I1 Na1 O3 (Pnma, No. 62), neutral O vacancy (VO) (site 2 of 2), 40-atom supercell, elemental reference states
functional: DFT-r2SCAN
remark: doubtful: two programs disagree under PBEsol
formation enthalpy: 1.93 eV

Fe3Co4 (I4/mmm), neutral Co vacancy (14-fold site), 35-atom cell, Fe-rich
functional: r2SCAN+rVV10
remark: doubtful: it includes the strain energy of another functional's geometry
formation enthalpy: 1.80 eV

Cd1 Mg2 O3 (Cc, No. 9), neutral H in an interstitial position (Hᵢ), 36-atom supercell, elemental reference states
functional: DFT-PBEsol
formation enthalpy: 0.66 eV

CuSbS2 (P-1), neutral S vacancy (4-fold site), 32-atom cell, from the pure elements
functional: DFT-r2SCAN
formation enthalpy: 1.32 eV

Hf2 Rh1 (Fd3̄m, No. 227), neutral Rh vacancy (VRh), 24-atom host supercell, Rh-rich regime
functional: r2SCAN+SOC
remark: doubtful: it includes the strain energy of another functional's geometry
formation enthalpy: 3.39 eV

Al1 Cu2 Pt1 (P4/mmm, No. 123), neutral Pt antisite on the Cu site (PtCu), 32-atom supercell, elemental reference states
functional: DFT-PBEsol
formation enthalpy: -0.85 eV

Pt2 S1 Se3, neutral Se vacancy (VSe) (site 6 of 6) in a sheet, 36-atom supercell, elemental reference states
functional: WC
remark: doubtful: it includes the strain energy of another functional's geometry
formation enthalpy: 2.02 eV

HgZn3S2Se2 (P3m1), neutral Hg vacancy (next to 4 Se), 48-atom cell, from the pure elements
functional: DFT-r2SCAN
formation enthalpy: 1.49 eV

Sn2Pt2S7Te (Cm), neutral S vacancy (site 5 of 5), 24-atom cell, from the pure elements
functional: vdW-DF-C09
remark: doubtful: it includes the strain energy of another functional's geometry
formation enthalpy: 2.46 eV

Al7 Ca1 Cu2 Y2 (C2/m, No. 12), neutral Al vacancy (VAl) (7-fold site), 36-atom supercell, elemental reference states
functional: DFT-PBEsol
formation enthalpy: 2.15 eV

Al1 V3 (Fm3̄m, No. 225), neutral vanadium antisite on the Al site, 32-atom host supercell, V-rich regime
functional: DFT-r2SCAN
formation enthalpy: -0.46 eV

Hf2 In1 N1 Ti1 (P4/mmm, No. 123), neutral Ti vacancy (VTi), 30-atom supercell, elemental reference states
functional: PET-MAD-S 1.6 (machine-learned potential)
formation enthalpy: 1.94 eV

Sc2 Se3 (P3̄1c, No. 163), neutral Se interstitial (Seᵢ), 40-atom host supercell, Se-rich regime
functional: DFT-PBEsol
formation enthalpy: 1.29 eV

In1 Sn5 Y8 (I4̄, No. 82), neutral Y antisite on the Sn site (YSn) (site 2 of 2), 28-atom supercell, elemental reference states
functional: DFT-PBEsol
formation enthalpy: 3.33 eV

Al3 Cu2 Ni1 Sc2 Zr1 (Amm2, No. 38), neutral Sc antisite on the Cu site (ScCu), 36-atom supercell, elemental reference states
functional: DFT (LDA)
remark: doubtful: it includes the strain energy of another functional's geometry
formation enthalpy: 1.90 eV

Al2 C5 Si2 Zr2 (R3̄m, No. 166), neutral Al antisite on the Zr site (AlZr), 33-atom supercell, elemental reference states
functional: PET-OMat-S (machine-learned potential)
formation enthalpy: 2.66 eV

ZrTiV2Si8 (P1), neutral N interstitial, 36-atom cell, from the pure elements
functional: DFT-PBEsol
formation enthalpy: 0.31 eV

Ga3 In5 S1 Se7 (P1, No. 1), neutral Se interstitial (Seᵢ), 32-atom supercell, elemental reference states
functional: vdW-DF3-opt1
remark: doubtful: it includes the strain energy of another functional's geometry
formation enthalpy: 1.82 eV

In2 Mg6 Zn1 (P6̄2m, No. 189), neutral In vacancy (VIn), 27-atom supercell, elemental reference states
functional: optB86b-vdW
remark: doubtful: it includes the strain energy of another functional's geometry
formation enthalpy: 1.08 eV

elpasolite-type K2LiFeF6 (Fm-3m), neutral Li interstitial, 30-atom cell, from the pure elements
functional: DFT-r2SCAN
formation enthalpy: -0.99 eV

As1 Ga2 In2 P3 (P1, No. 1), neutral In antisite on the Ga site (InGa) (site 4 of 4), 32-atom supercell, elemental reference states
functional: PET-OMat-S (machine-learned potential)
formation enthalpy: 0.33 eV

As1 Nb6 P7 Ta2 (Pm, No. 6), neutral Nb vacancy (VNb) (site 6 of 6), 32-atom supercell, elemental reference states
functional: DFT-HSE06
remark: doubtful: it includes the strain energy of another functional's geometry
formation enthalpy: 5.01 eV

In2 Ir1 (Fm3̄m, No. 225), neutral In interstitial (Inᵢ), 24-atom host supercell, Ir-rich regime
functional: DFT-PBEsol
formation enthalpy: 0.95 eV

Hf6PtTe2 (P31m), neutral Te vacancy, 27-atom cell, from the pure elements
functional: DFT-r2SCAN
formation enthalpy: 3.81 eV